At the r2SCAN level, Ca8 Ni1 Zn2 (space group C2/m, monoclinic) (remark: metallic, and in good metals electrons carry most of the heat) shows a B/G ratio of 2.63, a longitudinal sound velocity of 3.76 km/s, a transverse sound velocity of 1.89 km/s, a mean sound velocity v_m of 2.12 km/s, a θ_D of 195 K and a κ_L,min of 0.40 W/mK.

According to r2SCAN, Co1 Mg3 Pd2 Sn3 (space group P-62m, hexagonal) has a N(E_F) of 0.32 per eV per atom.

According to r2SCAN, La1 Zr8 (space group I4/mmm, tetragonal) has a real dielectric function ε_1(633 nm) of -8.0 and an ε″(633 nm) of 21.

At the r2SCAN+U+rVV10 level, Br6 Li1 Rb1 W1 (space group C2/c, monoclinic) shows an average volume per atom of 33 Å³ per atom.

At the r2SCAN level, Co12 Fe5 La2 (space group R-3m, rhombohedral) shows a principal EFG component V_zz at the La site of 5.91 ×10²¹ V/m², a lanthanum electric field gradient (EFG) asymmetry parameter of 0.00, a La quadrupolar coupling constant C_Q (absolute value) of 29.4 MHz and a frequency of the uppermost La NQR line of 6.30 MHz.

According to r2SCAN, CaBi2(O2)(PO4)2 (space group Fdd2) has an average volume per atom of 14 Å³ per atom.

According to r2SCAN+rVV10, Y2SnSe (space group I41/amd) has a bulk modulus K of 68 GPa.

At the r2SCAN level, Ba4 O18 Sb3 Sr2 Y3 (space group P1, triclinic) shows a m_e* (30° from [1−10]) of 0.44 mₑ and a conduction-band effective mass normal to that direction of 0.47 mₑ.